perovskite OsCaO3 by DFT (r2SCAN) (remark: the magnetic order is undecided) => magnetic moment per atom 0.0 μB per atom
CoP2 (space group P21/c) by r2SCAN+rVV10 => magnetic moment per atom 0.0 μB per atom
ScSbO4 (space group C2/c) by hybrid DFT (HSE06) => computed band gap 4.5 eV
orthorhombic SnTi3 by DFT (r2SCAN) => heat of formation -0.3 eV/atom
niobium(IV) telluride (NbTe2) (space group R3m, rhombohedral) by r2SCAN+rVV10 (remark: the magnetic order is undecided) => magnetic moment per atom 0.3 μB per atom
Hg4TeSeS2 (space group I-42m, tetragonal) by r2SCAN+rVV10 => crystal elongation from the Wulff construction 1, flatness of the equilibrium crystal shape 1.241, percentage area of the main crystallographic form in the equilibrium habit 41 %, area-averaged γ of the equilibrium crystal shape (ECS) 0.29 J/m^2, nanoparticle formation energy (size 5 nm) -0.116 eV/atom, particle sphericity from the Wulff construction 0.94
CuHf3O(010) surface (space group Cmcm, orthorhombic) by DFT (r2SCAN) (remark: on (010), with the saddle 3.29 eV below the gas) => ΔE‡_diss from N2(g) (r²SCAN) 0.00 eV
wurtz-stannite CdAg2GeS4, neutral sulfur-site vacancy (VS), S-rich limit by hybrid DFT (HSE06) => formation enthalpy 1.9 eV